The recoil ejection of HfCl2 from the surface of rearranged form of bare monoclinic HfO2(001), then modified (added HCl: 5.7 per nm²) (kick along the outward normal to the group HfCl2 as a whole with ligands that it shared with its neighbours, which has 5 Hf-O and 1 Cl-Hf bonds to the surface and whose Hf lies 2.20 Å below the highest atom, 1.06 nm² cell at 0 K) was studied in PBEsol on r2SCAN geometries (remark: not checked against measurements), where its energy required to fully detach neutral HfCl2 without re-optimisation of either fragment equals 16.95 eV.
Within transition-state theory on PBEsol, one Hf adatom at the A step of Ru(0001), the step with a square microfacet (remark: the same calculation in r2SCAN+rVV10 missed its lab check on barriers) is found to have a hopping rate per path along the step edge, at its foot, at 25 °C of 44 s⁻¹, a hopping rate per path along the step edge, at its foot, at 100 °C of 6200 s⁻¹, a hopping rate per path along the step edge, at its foot, at 250 °C of 1.8e+06 s⁻¹ and a hopping rate per path along the step edge, at its foot, at 400 °C of 4e+07 s⁻¹.
Within DFT-r2SCAN, an O atom (bonded to 3 In; 2.75 Å from the defect) at an O vacancy with one H 3.3 Å away (charge -1; as H on metal; the missing O was bonded to 3 In; the metals nearest to the vacant site are In at 1.4 Å, In at 1.9 Å, In at 2.3 Å, In at 3.1 Å and In at 3.8 Å) in In2O3 with an amorphous structure (remark: such values missed their lab check; a learned potential made the glass; metals trap two of the electrons, and in HSE06 such forms are almost never as stable as charge +1) is found to have a ¹⁷O QCC (C_Q) of 4.27 MHz and an electric field gradient asymmetry parameter of 0.37.
Within rev-vdW-DF2, CH3CHI adsorbed on Ir(111) precovered with 1.9 hfac per nm² (1.61 nm² cell, hfac: hexafluoroacetylacetonate) is found to have a d(C_ads–Ir_surf), shortest of 2.06 Å, a d(I_ads–Ir_surf), shortest of 2.65 Å, a C–H bond length in the adsorbate of 1.10 Å, an internal C-C bond length of the adsorbate of 1.51 Å and a C–I bond length in the adsorbate of 2.30 Å.
Within LAK on r2SCAN geometries, a Zn atom (bonded to 4 O; 3.21 Å from the defect) at an O vacancy holding one H (charge -1; as H on metal; the missing O was bonded to 1 In, 1 Ga and 1 Zn; nearest metals Ga at 1.7 Å, In at 2.2 Å, Zn at 2.4 Å, Zn at 3.1 Å and Zn at 3.2 Å) in amorphous In-Ga-Zn-O (In:Ga:Zn = 1:1:2) (remark: such values missed their lab check; a learned potential made the glass; it may ionize in a larger cell; metals trap two of the electrons, and in HSE06 such forms are almost never as stable as charge +1) is found to have a zinc-67 quadrupolar coupling C_Q of -19.6 MHz.
The band of the C-C stretch of CH bonded to two C and Rh (mixed with the bend of CH bonded to two C and Rh; skeletal bend at CH bonded to two C and Rh; the 3rd highest in wavenumber of 3 such; one mode per cell) at the reacting site after the step RuCp2 → Ru(C5H5)* + C5H5* on clean Rh(111) surface (1.0 nm² cell) was studied in r2SCAN+rVV10 (remark: the product may have lower forms), where its average interatomic distance in the bonds that stretch equals 1.474 Å, its Cartesian IFC between the bonded atoms in the bond direction equals 20.8 eV/Å² and its relative weight of the specified vibration in the band equals 40 %.
The complex formed by a Cd vacancy and an interstitial H atom in CdTe (charge +1, Cs symmetry, local vibrational mode: the highest of 3 found about its light atoms, mainly a stretch of Te-H) was studied in DFT-r2SCAN, where its H→D isotope shift of the defect's harmonic vibrational frequency equals -602.2 1/cm and its ν(H)/ν(D) (harmonic, H → D at the defect) equals 1.408.
A Ga atom (bonded to 4 O; 3.21 Å from the defect) at an O vacancy with one H 4.1 Å away (charge +1; as H on metal; the missing O was bonded to 3 Ga; the metals nearest to the vacant site are Ga at 2.2 Å, Ga at 2.6 Å, Ga at 2.9 Å, Ga at 3.1 Å and Ga at 3.1 Å) in amorphous indium-gallium oxide (1:5 In:Ga) was studied in LAK on r2SCAN geometries (remark: such values missed their lab check; a learned potential made the glass), where its C_Q(⁷¹Ga) equals 15.3 MHz.
Within DFT-HSE06, Se_N at an interfacial N dangling bond with three Ga back-bonds in Si3N4 on the polar faces of GaN (1.0 Å into the GaN from interface 2, the N face, (000-1), of GaN against Si3N4) (remark: one site in one model; this method missed its lab check) is found to have an E_t − E_v (+2/+1), GaN of 0.81 eV and an E_t − E_v (+1/0), GaN of 1.03 eV.
the gas-phase dissociative electron attachment e⁻ + MgCp(NHtBu) → MgCp + NHtBu⁻ was studied in B2GP-PLYP-D3(BJ)//ωB97X-D3(BJ) (remark: not checked against measurements), where its thermodynamic energy threshold E_thr at 0 K equals 2.59 eV.
Cu incorporated on the Y sublattice in cubic Y2O3 (on the Y site with 6 O neighbours at a mean 2.28 Å, net spin 2 μB at charge +2 and 1 μB at charge +1) was studied in DD-r2SCAN (remark: the same atoms are lower as another defect; the host also self-traps holes; such values missed their lab check), where its vertical photoionization energy for hole emission from charge state +2 equals 2.48 eV.
a bilayer of H-WSeTe (Te-W-Se from the bottom) on H-WSeTe (Se-W-Te from the bottom) in AbA CbC stacking (sites lettered from the bottom, anions in capitals) was studied in rev-vdW-DF2 (remark: not checked against measurements), where its VBM relative to the vacuum level above equals -5.506 eV and its vacuum-aligned CBM (top-side vacuum reference) equals -4.221 eV.